Within GGA-PBEsol, cubic GaY₃O (space group Pm3̄m) is found to have an enthalpy of formation of -1.5 eV atom⁻¹.

Within SevenNet-l3i5 (machine-learned potential), SrSnF6 (space group P312) is found to have an arithmetic mean of the Voigt and Reuss shear moduli of 12.42 GPa, a modulus of elasticity (Hill average) of 31.90 GPa, a C11 of 30.06 GPa, a C12 of 15.44 GPa, a C13 of 23.25 GPa and a C33 of 54.67 GPa.

TiTa2Ru3 (space group P4/mmm) was studied in WC, where its density of states N(E) averaged over approximately E_F ± 0.2 eV equals 0.914 states/eV per atom.

Experimentally, Ag0.5Au0.5 (alloy, Fm-3m) has a formation enthalpy of -0.95 kcal/mol (solid solution). AuAg (space group R-3m) was studied in LDA, where its enthalpy of formation equals 0.0 eV atom⁻¹.

Within GGA-PBEsol, triclinic Sc₂Y₅LaO₁₂ (space group P1) is found to have an arithmetic mean of the Voigt and Reuss shear moduli of 61.55 GPa, a modulus of elasticity (Hill average) of 162.4 GPa, a maximum zone-centre phonon frequency ω_max of the modelled cell of 616.1 1/cm, an Y₃ScO₆–La₃ScO₆ mixing energy (R3̄ endmembers as reference) of 7.351 meV/atom, a Poisson's ratio (Hill) of 0.320 and a longitudinal sound velocity v_l (polycrystalline) of 6.777 km/s.

triclinic MoLuO₄Cl (space group P1̄) was studied in r²SCAN, where its cell volume per atom equals 17 Å^3/atom.

Within HSE, VAu (space group Cmmm) is found to have a density of states N(E) averaged over approximately E_F ± 0.2 eV of 0.740 states/eV per atom and a mean magnitude of the group velocity on the Fermi surface of 3.432 10⁵ m/s.

rhombohedral Ca₄N₂ClI (space group R3̄m) (biaxial ε_∥ = -2.4%, (112̄0) plane) was studied in HSE (remark: without LO-TO splitting), where its highest optical phonon frequency at Γ equals 511 1/cm.